Calculations on O-deficient, Mg-doped monoclinic Hf$_{0.5}$Zr$_{0.5}$O$_{2}$ (P21/c), 3.12% of cation sites holding Mg and 1.56% of O sites empty for charge neutrality (on a (111) polar-phase template at -1% epitaxial strain, in its own energetically favored orientation, one Zr$_{16}$Hf$_{15}$MgO$_{63}$ quasirandom configuration) with r²SCAN+rVV10 (remark: not checked against measurements; the monoclinic phase is strongly distorted) yield a shortest cell edge in the pseudocubic setting of 5.055 Å, an intermediate edge length of the pseudocubic cell of 5.163 Å and a maximum pseudocubic lattice parameter of 5.359 Å.
Calculations on an O atom (neighbours Ga at 1.89 Å (which has 4 O), In at 2.25 Å (5 O), In at 2.29 Å (5 O), In at 2.36 Å (5 O); 2.66 Å from the defect) at an O vacancy (charge +2; the missing O was bonded to 1 In, 1 Ga and 1 Zn; nearest metals In at 2.2 Å, Zn at 2.7 Å, Ga at 2.8 Å, Zn at 3.0 Å and Zn at 3.2 Å) in amorphous InGaZnO$_{4}$ with a low mass density of 5.24 g cm⁻³ with r2SCAN meta-GGA (remark: such values missed their lab check; a learned potential made the glass) yield an oxygen-17 quadrupolar coupling C_Q of -4.40 MHz and an asymmetry parameter η of the electric field gradient tensor of 0.77.
With r²SCAN-D4//PBE0-D3(BJ), we obtain for the gas-phase reaction Mo(Me-amd)3 + NH3 → Mo(NH2)(Me-amd)2 + HMe-amd (Me-amd: N,N'-dimethylacetamidinato) (remark: not checked against measurements; the saddle lies below the separated products; the reactants first form a complex; the barrier from the reactants' complex may be much higher) a H$_{TS}$ − ΣH(separated reactants) at 298 K, one step of -25.3 kJ mol⁻¹.
Calculations on Mg segregant at the O-terminated Cu(111)/SiO$_{2}$(0001) coincidence interface (SiO$_{2}$ as α-quartz) (0.66 nm² of interface per solute atom, surface cell ratio 4:1, relative rotation 0°, residual SiO$_{2}$ strain 2.8% / 2.8%) with GGA-PBEsol (remark: the same calculation in r2SCAN missed its lab check; an idealized interface, with no sites tried inside the SiO2; the conductor would break within itself first; the bare oxygen-rich face may have a lower form) yield a change in ideal work of separation per segregant atom, Rice-Wang thermodynamic model, segregant on the Cu fracture surface (negative if embrittling) of 1.98 eV.
With r2SCAN meta-GGA, we obtain for interstitial H at the Σ11 (113)[1-10] symmetric tilt grain boundary in fluorite CoSi2 (1.07 solute atoms per nm²) (remark: not checked against measurements) a most-stable-site segregation energy, bulk CoSi$_{2}$ same-site reference, negative when bound of -0.51 eV.
With GGA-PBEsol, we obtain for the band of the O-H stretch of OH bonded to two In (one mode per cell) at the reacting site before the step O-H* + HfCl4 → O-HfCl3* + HCl on hydroxylated bixbyite In$_{2}$O$_{3}$(111) slab carrying 3.4 bridge-bonded OH per nm² (supercell cross-section 1.8 nm²) a ⟨d⟩ of the stretching bonds of 0.973 Å.
Calculations on tricarbonyl(trimethylenemethane)ruthenium adsorbed on a full inhibitor layer of acetylacetone (enol) (bound by Hacac → C5H7O2* + ½ H2; 3.4 per nm²), less one molecule per cell, on bare TiN(100) surface (simulation cell cross-section 1.78 nm²) with rev-vdW-DF2//r²SCAN+rVV10 (remark: not checked against measurements; its electronic state is in doubt) yield an adsorption energy of the intact molecule, negative when bound of -0.32 eV.
Calculations on the reaction Cu(hfac)2* → Cu(hfac)* + hfac* on Al-terminated θ-CuAl2(001) (hfac: hexafluoroacetylacetonate) with rev-vdW-DF2 (remark: this method puts whole depositions too far uphill; the surface itself rearranges) yield a reaction energy with each species adsorbed separately of -1.25 eV.
With r2SCAN meta-GGA, we obtain for wurtzite GaN alloyed with Mg and Si at 16.7% and 16.7% of the cation sites, respectively ((0001)-oriented film at +2% biaxial strain, single Ga$_{32}$Mg$_{8}$Si$_{8}$N$_{48}$ special quasirandom structure) (remark: the same calculation in HSE06 missed its lab check) a computed VBM–CBM gap (counting any defect levels) of 2.0 eV.
With r²SCAN-D4//ωB97X-D3(BJ), we obtain for the gas-phase DEA reaction GeH$_{3}$(NH$_{2}$) + e⁻ → GeH$_{2}$(NH$_{2}$)⁻ + H (remark: not checked against measurements) a 0 K thermochemical threshold energy of 1.98 eV.
With B2GP-PLYP-D3(BJ)//ωB97X-D3(BJ), we obtain for the gas-phase dissociative electron attachment e⁻ + MoCp2Me2 → MoCp2Me⁻ + CH3 (remark: not checked against measurements) a 0 K thermochemical threshold energy of 1.12 eV.
Calculations on the aqueous cleavage of the Ge-O bond of GeCl(OH)2-OGeH3 (a cluster model of GeO2) by acid hydrolysis with H3O⁺ (3 further explicit waters, etchant at 1 mol/L, associative path) with r²SCAN-D4/SMD//B3LYP-D4 (remark: this method missed its lab check; the change with temperature is unreliable) yield a common logarithm of the transition-state theory (TST) rate per bond per second in 1 molar etchant at 80 °C of 4.1 and a common logarithm of the transition-state theory (TST) rate per bond per second in 1 molar etchant at 160 °C of 3.7.
With HSE06-D3(BJ)//r²SCAN+rVV10, we obtain for the reaction Hacac → C5H8O2* (in which the surface's Si-Si bond parts; Hacac = acetylacetone (enol)) on Si(100)-(2×1), with one H on each dimer atom (1.18 nm² cell) (remark: not checked against measurements) a reaction energy from the separated reactants to the adsorbed products of -0.76 eV.
With LDA on r²SCAN+rVV10 geometries, we obtain for substitutional F_O defect at the (100) 180° domain wall of Pca2_1 HfO$_{2}$ (with the tetragonal pattern reversed and the polar layers in register, charge +1, defect at (0.25, 0.75, 0.25) of the non-polar parent's cell, 3-fold O site, one defect per 51 Å² of wall) (remark: not checked against measurements; uncorrected for its images' field, which can attract the wall) an abs(ΔE) between the two domains of 0.000 eV.
Calculations on an O atom (bonded to 2 In, 1 Ga and 1 Zn; 2.65 Å from the defect) at interstitial H (charge -1; as H on metal; nearest metals Ga at 1.6 Å, Ga at 2.0 Å, Zn at 2.6 Å, Zn at 3.1 Å and In at 3.3 Å) in amorphous multicomponent oxide with In, Ga and Zn cations in a mole ratio of 2:1:3 with r2SCAN meta-GGA (remark: such values missed their lab check; a learned potential made the glass; usually not the lowest form at this charge) yield an oxygen-17 quadrupolar coupling C_Q of 2.21 MHz and an asymmetry parameter η of the electric field gradient tensor of 0.38.
Calculations on RuCp2 adsorbed on β-Si3N4(0001) with 6.0 NH2 and 6.0 NH per nm² (adsorbed as the whole molecule, 0.67 per square nanometre) with r²SCAN+rVV10 yield a minimum non-bonding separation of adsorbate Ru from surface H of 3.12 Å and a largest-magnitude change in Ru-C bond length on adsorption (signed) of 0.012 Å.
With r²SCAN+rVV10, we obtain for the reaction PH3(g) → PH2* + H* (dissociative adsorption) at the two atoms of one dimer (bare Si and bare Si) on clean Si$_{0.5}$Ge$_{0.5}$(001)-(2×1) surface, pseudomorphically strained to Si (−2.0% strain) (periodic surface cell, 2.36 nm²) (remark: this method missed its lab check on barriers; one random arrangement of the alloy) an E$_{a}$ (relative to the adsorbed state) of 0.88 eV, an apparent activation energy (TS relative to the separated reactants) of -0.50 eV and a reverse barrier height E$_{b}$,rev of 1.80 eV.
With LAK on r²SCAN geometries, we obtain for an In atom (neighbours O at 2.07, 2.10, 2.12, 2.21 and 2.27 Å; nearest metal Zn at 2.98 Å; 4.36 Å from the defect) at interstitial H (charge 0; as H on metal; nearest metals Zn at 1.7 Å, Zn at 1.8 Å, Zn at 2.9 Å, Zn at 3.2 Å and Zn at 3.2 Å) in a-InZnO (In:Zn = 1:5) (remark: a learned potential made the glass; the isotropic part lacks core polarization; this form is never the stable one in HSE06) a ¹¹⁵In Fermi contact hyperfine coupling of -28.6 MHz, a principal hyperfine parameter A$_{ii}$ of ¹¹⁵In (smallest in magnitude) of -26.9 MHz, a ¹¹⁵In hyperfine interaction along the principal axis of second-strongest coupling of -28.9 MHz and an A$_{max}$(¹¹⁵In) (hyperfine principal value of largest magnitude) of -29.9 MHz.
Calculations on polar orthorhombic (Pca21) HfO2 with Dy on 18.8% of the cation sites and compensating vacancies on 4.69% of the O sites (stress-free, one quasi-random Hf26Dy6O61 cell, single domain, axis 1 the long one and 3 along the polarization as counted from fluorite) with r²SCAN+rVV10 (remark: not checked against measurements; the polar phase is strongly distorted) yield a C$_{44}$ of 77 GPa, a C$_{55}$ of 65 GPa and a C$_{66}$ of 84 GPa.
Calculations on substitutional defect Hf_W in an unsupported 2H-WS$_{2}$ sheet one monolayer thick with r²SCAN+rVV10 (remark: depends on the cell's size; such values missed their lab check) yield a (0/+) thermodynamic transition level above the valence band edge of -0.19 eV, a (0/+) thermodynamic transition level below the conduction band edge of 2.17 eV and a Fermi-level position of the +1/0 charge-state transition, with the vacuum level as zero of -6.14 eV.
With CCSD(T)//ωB97X-D3(BJ), we obtain for the electron-attachment-induced cleavage of vapor-phase BF$_{2}$(NH$_{2}$) into neutral BF(NH$_{2}$) and the atomic fluorine anion (remark: not checked against measurements) a 0 K thermochemical threshold energy of 3.97 eV.
Calculations on the reaction Ru(tmm)(CO)3 → Ru(tmm)(CO)2* + CO* (Ru(tmm)(CO)3 = tricarbonyl(trimethylenemethane)ruthenium) at a full inhibitor layer of bis(dimethylamino)dimethylsilane (bound by SiMe2(NMe2)2 → SiC6H17N2* + ½ H2; 0.7 per nm²) on bare Co(0001) (1.47 nm² cell) with rev-vdW-DF2//r²SCAN+rVV10 (remark: not checked against measurements) yield a reaction energy from the separated reactants to the adsorbed products of -2.55 eV.
Calculations on a substitutional nitrogen impurity (N_O) in an amorphous oxide of Ga and Zn in the atomic ratio 2:1 (site: O, original coordination: 2 Ga (1.84, 1.88 Å) + 1 Zn (1.96 Å), Fermi level: CBM, reference states: ½N$_{2}$ and ½O$_{2}$) with r2SCAN meta-GGA (remark: a learned potential made the glass; not checked against measurements, and a related check on crystals missed; one site in one model) yield a ΔE$_{f}$ (charge +1) of 6.17 eV and a ΔE$_{f}$ (charge -1) of 3.36 eV.
With PBE0-D3(BJ), we obtain for gaseous [AlH2(OH)]2 a permanent dipole moment of 0.01 D, a HOMO eigenvalue of -7.84 eV, a computed HOMO/LUMO gap, ΔE$_{H}$-L of 6.99 eV, a ZPE of 153.4 kJ mol⁻¹, a S° at T = 298 K of 322 J/(mol K) and a harmonic ν̃ of the most intense IR band of 759 cm⁻¹.